Simulation summary

formula & space group & theory & remark & longitudinal-optical (LO) phonon frequency at the Brillouin zone center [cm⁻¹] \\
\hline
pyrophanite (TiMnO3) & R-3 & BLYP & the highest of several in any direction & 645 \\
chalcostibite CuSbS2 & - & r²SCAN+D4 & the highest of several in any direction & 349 \\